First-principles data

| Formula | Space group | Case | Theory | Remark | Electron effective mass [m₀] |
|---|---|---|---|---|---|
| rhombohedral ScHI₂ | R3m | shear strain of +1.5% between the [11̄00] and [0001] directions | HSE06+D3 | doubtful | 0.98 |
| CH3Cl | P21/c | at 4 GPa | rev-vdW-DF2 | - | 1.21 |
| monoclinic LiCuGa₂Se₂S₂ | C2 | - | r²SCAN+rVV10 | - | 0.20 |
| CH7P7O4 | Pc | at 1.5 GPa | LDA | doubtful | 2.43 |
| ZrO2 | P42/nmc | +1.5% shear strain between [001] and [110] | WC | - | 0.76 |
| hexagonal RbKNaP | P6₃mc | - | LDA | - | 0.13 |
| cubic MgSnF₆ | Fm3̄m | - | r2SCAN | - | 0.63 |
| rhombohedral Pb₃Mg₂Se₅ | R3̄m | - | PBEsol | doubtful: the gap is so narrow that the bands may be inverted | 0.25 |
| ilmenite-type ZnSnO3 | R-3 | -3% uniaxial strain along [0001], other dimensions held | r2SCAN | - | 0.23 |
| monoclinic HfZrMo₄O₁₆ | C2/m | +2% axial strain in the [100] direction | PBEsol | doubtful | 0.90 |
| cubic Cd₄Te₃Se | P4̄3m | +1.6% biaxial strain parallel to (001) | r2SCAN | - | 0.09 |
| rhombohedral Rb₃SbF₆ | R3 | - | r2SCAN | doubtful | 2.05 |
| Mg4ZnSeTe4 | Cm | +2.25% biaxial strain in the (001) plane, other dimensions held | PBEsol+D4 | - | 0.15 |
| trigonal AuScSe₂ | P3m1 | lattice fixed to that of AgScSe₂ | PBEsol | - | 0.15 |
| rhombohedral RbIBr₂ | R3̄m | - | HSE06 | - | 0.77 |
| orthorhombic Cs₂TlPO₄ | Imm2 | - | MGGAC | - | 0.96 |